Simulation summary

[r²SCAN+rVV10] Cs2GeTe4 (space group Pnma, no. 62): calculated minimum direct band gap = 0.68 eV, calculated electronic band gap Eg with SOC included = 0.60 eV
[r2SCAN meta-GGA] ScNpS3 (space group Cmcm, no. 63): Sc–S nearest-neighbor distance = 2.51 Å, Np–S nearest-neighbor distance = 2.78 Å
[r2SCAN meta-GGA] KDy(SO4)2·H2O (space group P2_1/c, no. 14): ratio of bulk modulus to shear modulus = 1.96, longitudinal wave speed cL = 4.37 km s⁻¹, S-wave velocity VS = 2.41 km s⁻¹, Debye-averaged speed of sound = 2.68 km s⁻¹, θ_Debye = 345 K, κL,min = 0.95 W/(m·K)
[r²SCAN shifted to the HSE06 gap] LiCa2CuH6 (space group Fm-3m, no. 225): n(0) = 2.56, high-frequency relative permittivity = 6.53, real part of the complex refractive index at 589 nm = 3.03, direct-transition absorption onset at α = 1 × 10⁴ cm⁻¹ = 1.72 eV, calculated excess of the optical onset over the energy gap = 0.72 eV, direct-transition absorption onset at α = 10 × 10⁴ cm⁻¹ = 2.33 eV
[r2SCAN meta-GGA] Ag5TeO4 (space group C2/m, no. 12): electronic DOS at the Fermi energy = 0.095 per eV per atom
[r²SCAN+rVV10] C8H17B10NO (space group P2_1, no. 4): dE_g/dP = -152 meV/GPa, calculated ∂Eg/∂(ln V) = 1.62 eV, calculated derivative of the smallest direct gap with respect to ln V = 1.52 eV, bulk modulus (K) = 10.7 GPa
[r²SCAN+rVV10] C20H18OS (space group P21): oxygen electric field gradient (Vzz) = -16.4 ×10²¹ V/m², η of the EFG at O = 0.15, modulus of the oxygen nuclear quadrupole coupling e²Qq/h = 10.2 MHz, highest-frequency O NQR line = 3.04 MHz, sulfur electric field gradient (Vzz) = 15.6 ×10²¹ V/m², η of the EFG at S = 0.38
[HSE06 hybrid DFT] CsAlAs2O7 (space group P-1, no. 2): calculated VBM–CBM gap = 5.4 eV